According to r²SCAN+rVV10, the band of the O-H stretch of weakly hydrogen-bonded OH bonded to Si (the lower in wavenumber of 2 such; 4 modes per cell) at the reacting site after the step O-MoOCl3* + NH3 → O-MoOCl2(NH2)* + HCl (earlier: MoOCl4 binds at O-H and loses Cl as HCl) on low-cristobalite SiO2(101) (single-silanol coverage: 4.9 nm⁻²) (cell area 1.6 nm²) (remark: such values missed their lab check in r2SCAN+rVV10; the product may have lower forms) has an ω_harm (intensity-weighted mean) of 3700 cm^-1 and an ω_harm (D in place of H) of 2695 cm^-1.